DFT results

Compound, System, Theory, Remark, Migration energy of the Ru–vacancy pair on Cu sites along [-101] [eV], Migration energy of the Ru–vacancy pair on Cu sites along [1-21] [eV]
ruthenium diffusion along the CSL heterointerface of Cu(111) and Ta-terminated TaN(0001) in the WC structure, "4:3 coincidence cell, rotation angle 30°, TaN strained by -0.6% and -0.6%", r2SCAN, this method missed its lab check; an idealized interface; may depend on the cell's width, 1.15, 1.15